First-principles data

With HSE06-D3(BJ)//r2SCAN+rVV10, we obtain for the etch step CH3Cl(g) → CH3 (on 1 P) + Cl (on 1 Ga) (CH3Cl breaking its C-Cl bond) on bare GaP(110) (1.25 nm² cell) (remark: not checked against measurements) an activation barrier (from the adsorbed state) of 0.78 eV, a transition-state energy (relative to the separated reactants) of 0.15 eV, a reverse barrier of 2.05 eV and an overall barrier (largest rise from any state to a later one) of 0.78 eV. Calculations on the reaction AsH3(g) + Cl* → AsH2* + HCl(g) (exchange with a surface group; the molecule's H atom bonds to the surface group's Cl atom, and the rest of the molecule stays on the surface) at a surface In atom at the trench's edge on otherwise clean InAs(001)-β2(2×4) (a neighbouring As bears H, 2.96 nm² cell) with rev-vdW-DF2//r2SCAN+rVV10 (remark: not checked against measurements; the barrier may be largely the molecule's release from another site) yield an activation barrier (from the adsorbed state) of 1.25 eV, a transition-state energy (relative to the separated reactants) of 0.76 eV and a reverse barrier (from the adsorbed products) of 0.75 eV. With RPBE//r2SCAN+rVV10, we obtain for the etch step (*N)2SiF2 + CHF3(g) → (*N)SiF3 + *N(CHF2) (CHF3 breaking the Si-N back bond; once the site has reacted with 1 HF; the site also has a dative bond to *NH2) on (0001)-oriented β-Si3N4 covered by NH2 and NH species at respective areal densities of 6.0 and 6.0 per nm² (cell area 1.50 nm²) (remark: r2SCAN+rVV10 missed its lab check on barriers) an activation barrier (from the adsorbed state) of 3.57 eV, a transition-state energy (relative to the separated reactants) of 3.53 eV and a reverse barrier of 1.88 eV. With HSE06-D3(BJ)//r2SCAN+rVV10, we obtain for the reaction B(CH3)3(g) → B(CH3)2* + CH3* (dissociative adsorption) at the two atoms of one dimer (bare Si and bare Si) on otherwise Cl-passivated Si(001)-(2 × 1) surface (cell area 2.36 nm²) (remark: r2SCAN+rVV10 missed its lab check on barriers) an activation barrier (from the adsorbed state) of 0.11 eV, a transition-state energy (relative to the separated reactants) of -0.36 eV, a reverse barrier of 1.96 eV and an overall barrier (largest rise from any state to a later one) of 0.11 eV. Calculations on the reaction Ga(C2H5)3(g) → Ga(C2H5)2* + C2H5* (dissociative adsorption) at two bonded surface atoms (bare Ge and bare Ge) on otherwise H-terminated Ge(110) (1.36 nm² supercell) with RPBE//r2SCAN+rVV10 (remark: r2SCAN+rVV10 missed its lab check on barriers; a lower path may exist) yield an activation barrier (from the adsorbed state) of 0.27 eV, a transition-state energy (relative to the separated reactants) of 0.56 eV, a reverse barrier of 1.23 eV and an overall barrier (largest rise from any state to a later one) of 0.56 eV. With HSE06-D3(BJ)//r2SCAN+rVV10, we obtain for the reaction O-Cu(hfac)* + HCOOH → O-Cu(O2CH)* + Hhfac (co-reactant's ligand exchange; following O-H* + Cu(hfac)2 → O-Cu(hfac)* + Hhfac; the grafted Cu is bonded to one O of the surface) on hydroxylated α-cristobalite SiO2(101) with 4.9 single silanols per nm² (1.63 nm² supercell) (remark: r2SCAN+rVV10 missed its lab check on barriers; a higher saddle may lie on the way; the saddle may be that of another motion) an activation barrier (largest rise from a minimum to a saddle) of 1.09 eV, a transition-state energy (relative to the separated reactants) of -0.07 eV, a reverse barrier (largest rise from a minimum to a saddle) of 0.08 eV and an overall barrier (largest rise from any state to a later one, desorption included) of 1.96 eV. With ωB97M-V//r2SCAN+rVV10, we obtain for the ligand transfer F* + CF3COOH → CF3COO* + HF, which hands CF3COO to a top Li atom (originally bonded to 5 F) on LiF(100) (1.18 nm² cell) (remark: r2SCAN+rVV10 missed its lab check on barriers; a lower path may exist; no saddle was found; the barrier may be largely the molecule's release from another site; the ligand ends on another atom) an activation barrier (from the adsorbed state) of 0.89 eV. Calculations on the ligand transfer F* + BCl3 → Cl* + BFCl2, which hands Cl to a top Zn atom (originally bonded to 4 F and 1 O; already with 1 Cl in place of as many F) on fluorinated wurtzite ZnO(10-10) with 11.9 F/nm² (1.34 nm² supercell) with HSE06-D3(BJ)//r2SCAN+rVV10 (remark: r2SCAN+rVV10 missed its lab check on barriers; a barrierless path may exist; the saddle covers only part of the step; the surface is metastable, as it has a lower form) yield an activation barrier (from the start of the path) of 0.09 eV, a transition-state energy (relative to the separated reactants) of -0.41 eV and a reverse barrier (from the adsorbed products) of 1.06 eV. With rev-vdW-DF2//r2SCAN+rVV10, we obtain for the ligand transfer F* + SiCl2(CH3)2 → Cl* + SiFCl(CH3)2, which hands Cl to a top In atom (originally bonded to 3 O and 3 F) on F-covered bixbyite In2O3(111) with 3.4 F atoms per nm² (1.78 nm² supercell) (remark: r2SCAN+rVV10 missed its lab check on barriers; the reagent may bind far more strongly at the surface's O) an activation barrier (from the adsorbed state) of 0.84 eV. With HSE06-D3(BJ)//r2SCAN+rVV10, we obtain for the reaction O-W(NtBu)2(NMe2)* + H2O → O-W(NtBu)2(OH)* + HNMe2 (co-reactant's ligand exchange; following O-H* + W(NtBu)2(NMe2)2 → O-W(NtBu)2(NMe2)* + HNMe2; the grafted W is bonded to two O of the surface) on hydroxylated monoclinic-phase HfO2 (-111), OH site density 2.3 per nm² terminal plus 2.3 per nm² bridging (1.31 nm² supercell) (remark: r2SCAN+rVV10 missed its lab check on barriers; a higher saddle may lie on the way; the barrier may be largely the molecule's release from another site) an activation barrier (from the adsorbed state) of 2.15 eV, a transition-state energy (relative to the separated reactants) of 0.93 eV and a reverse barrier (from the adsorbed products) of 1.82 eV. With HSE06-D3(BJ)//r2SCAN+rVV10, we obtain for the reaction TiCl4 → TiCl3* + Cl* (dissociative adsorption) on bare Cu2O(111) (cell area 1.24 nm²) (remark: r2SCAN+rVV10 missed its lab check on barriers; its electronic state is in doubt; other bonds change too) an activation barrier (from the adsorbed state) of 0.48 eV, a transition-state energy (relative to the separated reactants) of -3.01 eV and a reverse barrier of 0.04 eV. Calculations on the etch step *ZnF + HF(g) → *ZnF-F + H (on 1 S) (HF splitting its H-F bond; once the site has reacted with 1 HF) on clean zincblende ZnS(110) (1.22 nm² supercell) with RPBE//r2SCAN+rVV10 (remark: not checked against measurements; a barrierless path may exist; a higher saddle may lie on the way; the saddle covers only a later part of the step) yield an activation barrier (from the adsorbed state) of 1.16 eV, a transition-state energy (relative to the separated reactants) of 0.43 eV and an overall barrier (largest rise from any state to a later one) of 1.16 eV. With rev-vdW-DF2//r2SCAN+rVV10, we obtain for the etch step (*Si)2SiCl2 → the surface without it + SiCl2(g) (SiCl2 leaving; once the site has reacted with 1 HCl) on Si0.5Ge0.5(100)-(2×1), with one Cl on each dimer atom (at the Si that starts bonded to Cl at 2.06, Cl at 2.07, Si at 2.36 and Si at 2.38 Å, whose 2.36 Å bond breaks, whose 2.38 Å bond breaks, 1.22 nm² cell) (remark: r2SCAN+rVV10 missed its lab check on barriers; a lower path may exist; includes the strain of a crowded layer; one random arrangement of the alloy; other bonds change too) an activation barrier of 1.87 eV, a reverse barrier (from the adsorbed products) of 0.18 eV and an overall barrier (largest rise from any state to a later one, desorption included) of 2.44 eV. With rev-vdW-DF2//r2SCAN+rVV10, we obtain for the ligand transfer F* + SiCl4 → Cl* + SiFCl3, which hands Cl to a top La atom (originally bonded to 9 F) on LaF3 surface with (0001) orientation (1.33 nm² supercell) (remark: r2SCAN+rVV10 missed its lab check on barriers; other bonds change too) an activation barrier (from the start of the path) of 0.40 eV. Calculations on the reaction CH3* + H* → CH4(g) (recombinative desorption) at two top atoms that face each other across a trough (Ga-CH3 and N-H) on otherwise unpassivated GaN(10-10) surface (1.32 nm² supercell) with ωB97M-V//r2SCAN+rVV10 (remark: r2SCAN+rVV10 missed its lab check on barriers) yield an activation barrier of 1.74 eV and a reverse barrier (from the adsorbed products) of 0.84 eV. With RPBE//r2SCAN+rVV10, we obtain for the etch step HCl(g) → Cl (on 1 W) + H (on 1 O) (HCl splitting its H-Cl bond, starting over W and O) on clean monoclinic WO3(001) surface (1.08 nm² supercell) (remark: not checked against measurements) an activation barrier (from the adsorbed state) of 0.15 eV. Calculations on the etch step NF3(g) → F (on 1 Mg) + NF2 (on 3 Mg and 1 O), with the surface's O-Mg and Mg-O parted (NF3 breaking its N-F bond) on adsorbate-free MgO(100) (cell area 1.41 nm²) with rev-vdW-DF2//r2SCAN+rVV10 (remark: not checked against measurements) yield an activation barrier (from the adsorbed state) of 0.85 eV, a transition-state energy (relative to the separated reactants) of 0.62 eV, a reverse barrier of 1.35 eV and an overall barrier (largest rise from any state to a later one) of 0.85 eV. With rev-vdW-DF2//r2SCAN+rVV10, we obtain for the reaction H2 → H* + H* (dissociative adsorption) on bare cubic TaN(100), distorted (1.54 nm² supercell) (remark: r2SCAN+rVV10 missed its lab check on barriers; its electronic state is in doubt; other bonds change too; the ideal slab's distortion is peculiar to this cell) an activation barrier (from the adsorbed state) of 0.38 eV, a transition-state energy (relative to the separated reactants) of 0.28 eV, a reverse barrier of 1.19 eV and an overall barrier (largest rise from any state to a later one) of 0.38 eV. With r2SCAN+rVV10, we obtain for the ligand transfer F* + AlCl(CH3)2 → Cl* + AlF(CH3)2, which hands Cl to the added Zr atom (originally bonded to 6 F) on β-ZrF4(100) with one added ZrF4 unit (1.54 nm² supercell) (remark: this method missed its lab check on barriers; a higher saddle may lie on the way; a lower path may exist; the saddle may be that of another motion) an activation barrier (from the adsorbed state) of 0.42 eV, a transition-state energy (relative to the separated reactants) of -1.22 eV, a reverse barrier (from the adsorbed products) of 0.67 eV and an overall barrier (largest rise from any state to a later one, desorption included) of 2.04 eV. Calculations on the reaction Y-O + NH3 → Y-NH2 + H-O of one molecule with one Y-O bond in amorphous phase of Y2O3 (one 2.12 Å bond, chosen for its low-lying saddle point, between the attacked Y (bonded to 5 O) and the leaving O (bonded to 4 Y, at 96°, 98° and 160° to the bond)) with rev-vdW-DF2 on r2SCAN+rVV10 geometries (remark: barely checked against measurements; a learned potential made the glass; other bonds change too; probably about 0.2 eV too low, to judge by coupled cluster on molecules; the search is unsure in glasses with a metal; next to no barrier is left with zero-point energy; the attacked bond doesn't fully break) yield an activation barrier (from the molecule's lowest state beside the bond) of 0.12 eV. Calculations on the reaction CH3* + H* → CH4(g) (recombinative desorption) at two bonded surface atoms (Ga-CH3 and Sb-H) on otherwise unpassivated GaSb(110) surface (1.58 nm² supercell) with r2SCAN+rVV10 (remark: this method missed its lab check on barriers) yield an activation barrier of 1.34 eV and a reverse barrier (from the adsorbed products) of 1.87 eV. With rev-vdW-DF2//r2SCAN+rVV10, we obtain for the reaction Et* + H* → C2H6 (ligand's removal by adsorbed hydrogen; following C2H6 → Et* + H*) on bare W(110) surface (1.13 nm² supercell) (remark: not checked against measurements) an activation barrier of 1.41 eV and a reverse barrier (from the adsorbed products) of 0.64 eV. Calculations on the ligand transfer F* + AlCl(CH3)2 → Cl* + AlF(CH3)2, which hands Cl to the added Zn atom (originally bonded to 5 F) on ZnF2 (110) with one ZnF2 unit added (1.65 nm² supercell) with HSE06-D3(BJ)//r2SCAN+rVV10 (remark: r2SCAN+rVV10 missed its lab check on barriers; a higher saddle may lie on the way) yield an activation barrier (from the adsorbed state) of 0.35 eV, a transition-state energy (relative to the separated reactants) of -2.04 eV and a reverse barrier (from the adsorbed products) of 0.43 eV. With rev-vdW-DF2//r2SCAN+rVV10, we obtain for the ligand transfer F* + SiF3Cl → Cl* + SiF4, which hands Cl to a top Ga atom (originally bonded to 3 F and 2 O) on fluorinated β-Ga2O3(010), with 11.6 F per nm² (1.37 nm² cell) (remark: r2SCAN+rVV10 missed its lab check on barriers; the barrier may be largely the molecule's release from another site; the surface is metastable, as it has a lower form) an activation barrier (from the adsorbed state) of 0.45 eV, a transition-state energy (relative to the separated reactants) of -0.12 eV and a reverse barrier (from the adsorbed products) of 0.22 eV. With r2SCAN+rVV10, we obtain for the reaction H* + H* → H2(g) (recombinative desorption) at two bonded surface atoms (Ga-H and As-H) on otherwise clean (110) surface of GaAs subjected to −3.0% strain in the surface plane (1.27 nm² supercell) (remark: this method missed its lab check on barriers; a higher saddle may lie on the way) an activation barrier of 1.33 eV and a reverse barrier (from the adsorbed products) of 1.28 eV. Calculations on the ligand transfer O* + MoF6 → O-MoF5* + F*, which hands F to a top Sn atom (originally bonded to 5 O) on pristine rutile SnO2(110) (1.29 nm² supercell) with ωB97M-V//r2SCAN+rVV10 (remark: not checked against measurements; a higher saddle may lie on the way; sensitive to the slab's thickness; the saddle may be that of another motion) yield an activation barrier (from the adsorbed state) of 0.03 eV, a transition-state energy (relative to the separated reactants) of -1.72 eV, a reverse barrier of 0.38 eV and an overall barrier (largest rise from any state to a later one) of 0.03 eV. Calculations on the reaction F* + H* → HF(g) (recombinative desorption) at two bonded surface atoms (Si-F and C-H) on 4H-SiC(11-20) (rest of the surface covered with H) (cell area 1.07 nm²) with rev-vdW-DF2//r2SCAN+rVV10 (remark: r2SCAN+rVV10 missed its lab check on barriers) yield an activation barrier of 3.70 eV, a reverse barrier (from the adsorbed products) of 0.06 eV and an overall barrier (largest rise from any state to a later one, desorption included) of 4.25 eV. Calculations on the reaction C2H5* + H* → C2H6(g) (recombinative desorption) at two top atoms that face each other across a trough (Al-C2H5 and As-H) on otherwise clean AlAs(110) (1.36 nm² cell) with HSE06-D3(BJ)//r2SCAN+rVV10 (remark: r2SCAN+rVV10 missed its lab check on barriers) yield an activation barrier of 0.98 eV and a reverse barrier (from the adsorbed products) of 1.70 eV. With rev-vdW-DF2 on r2SCAN+rVV10 geometries, we obtain for the reaction Nb-O + CH3OH → Nb-OCH3 + H-O of one molecule with one Nb-O bond in amorphous phase of Nb2O5 (a single typical 1.83 Å bond between the attacked Nb (bound to 5 O) and the leaving O (bound to 2 Nb, bond angle 136°)) (remark: barely checked against measurements; a learned potential made the glass; other bonds change too; probably about 0.2 eV too low, to judge by coupled cluster on molecules; the search is unsure in glasses with a metal; includes the molecule's move from another atom, where it may react more easily; the attacked bond doesn't fully break; the search may have missed a lower form) an activation barrier (from the molecule's lowest state beside the bond) of 0.98 eV. With RPBE//r2SCAN+rVV10, we obtain for the reaction RuCp2 → Ru(C5H5)* + C5H5* (dissociative adsorption) on bare Rh(111) surface (0.99 nm² supercell) (remark: r2SCAN+rVV10 missed its lab check on barriers; a barrierless path may exist; a higher saddle may lie on the way; a lower path may exist; crowded by its periodic images; its electronic state is in doubt; r2SCAN+rVV10's magnetism here may be an artefact; the saddle covers only a later part of the step; the saddle may be that of another motion) an activation barrier (largest rise from a minimum to a saddle) of 0.09 eV. Calculations on the reaction O-Ti(NMe2)3* → O-TiH(NMe2)2* + MeN=CH2 (β-hydride elimination; following O-H* + Ti(NMe2)4 → O-Ti(NMe2)3* + HNMe2; the grafted Ti is bonded to one O of the surface) on hydroxylated anatase TiO2(001), with 4.7 terminal OH per nm² (1.28 nm² cell) with RPBE//r2SCAN+rVV10 (remark: not checked against measurements; the saddle may be that of another motion; the starting surface has a lower form) yield an activation barrier of 2.25 eV, a reverse barrier (from the adsorbed products) of 0.36 eV and an overall barrier (largest rise from any state to a later one, desorption included) of 2.25 eV. With ωB97M-V//r2SCAN+rVV10, we obtain for the reaction B(CH3)3(g) → B(CH3)2* + CH3* (dissociative adsorption) at two bonded surface atoms (bare C and bare C) on (110) surface of diamond covered with hydrogen except at the reaction site (1.07 nm² supercell) (remark: r2SCAN+rVV10 missed its lab check on barriers; a higher saddle may lie on the way) an activation barrier (from the adsorbed state) of 1.14 eV, a transition-state energy (relative to the separated reactants) of 0.61 eV, a reverse barrier of 1.79 eV and an overall barrier (largest rise from any state to a later one) of 1.14 eV.